Computed values

gas-phase negative ion formation via e⁻ + CH2F → CH2 + F⁻ | r2SCAN-D4//ωB97X-D3(BJ) (remark: not checked against measurements) | reaction threshold energy from thermochemistry at 0 K 1.80 eV
gas-phase dissociative ionization e⁻ + MoCl(PMe3)2 → MoCl(PMe3) + PMe3⁺ + 2 e⁻ | B2GP-PLYP-D3(BJ)//ωB97X-D3(BJ) (remark: not checked against measurements) | reaction threshold energy from thermochemistry at 0 K 8.87 eV
reaction SnHCl2(g) + e⁻ → SnCl2⁻(g) + H(g) | B2GP-PLYP-D3(BJ)//ωB97X-D3(BJ) (remark: not checked against measurements) | reaction threshold energy from thermochemistry at 0 K -0.67 eV
gas-phase DEA channel ZnCl2(NH3) + e⁻ → ZnCl(NH3)⁻ (as loosely bound fragments) + Cl | r2SCAN-D4//ωB97X-D3(BJ) (remark: not checked against measurements) | reaction threshold energy from thermochemistry at 0 K 2.94 eV
the gas-phase dissociative ionization e⁻ + SiF2(OH) → SiF2⁺ + OH + 2 e⁻ | B2GP-PLYP-D3(BJ)//ωB97X-D3(BJ) (remark: not checked against measurements) | reaction threshold energy from thermochemistry at 0 K 14.07 eV
gas-phase dissociative electron attachment e⁻ + BCl3(NCMe) → BCl3⁻ + MeCN, NCMe: acetonitrile | B2GP-PLYP-D3(BJ)//ωB97X-D3(BJ) (remark: not checked against measurements) | reaction threshold energy from thermochemistry at 0 K -0.14 eV
reaction WCl(g) + e⁻ → W⁺(g) + Cl⁻(g) + e⁻ | PBE0-D3(BJ)//ωB97X-D3(BJ) (remark: not checked against measurements; includes a large, rough spin-orbit shift) | reaction threshold energy from thermochemistry at 0 K 8.48 eV
gas-phase EI fragmentation CCl2Br + e⁻ → [CCl2]⁺ + Br + 2e⁻ | ωB97M-V//ωB97X-D3(BJ) (remark: not checked against measurements) | reaction threshold energy from thermochemistry at 0 K 11.28 eV